Computed values

Cr₂MnZnF₈ (C2/m) by MACE-MPA-0 (machine-learned potential) (remark: not the ground state) => Hill-averaged shear modulus GH 33.71 GPa, polycrystalline Young's modulus (Hill) 89.07 GPa, polycrystalline Poisson's ratio ν (Hill average) 0.321, polycrystalline longitudinal sound velocity 5.735 km/s, transverse elastic wave velocity in the polycrystal 2.945 km/s, Debye temperature from elastic constants 413.5 K
CaRuO4 (I41) by r²SCAN => a-axis length 5.196 Å, lattice parameter c 11.45 Å
VPt₅Ni₆ (Immm) by HSE03 => DOS within ~0.4 eV of EF 0.834 states/eV per atom
Ni₂InGa₂ (P-3m1), (0001) face, 9.7 Å thick layer by r²SCAN => DOS within ~0.2 eV of EF 0.334 states/eV per atom